NaBe<sub>2</sub>BC<sub>2</sub> (space group Pnma, #62) by r2SCAN -> formation energy -0.1 eV per atom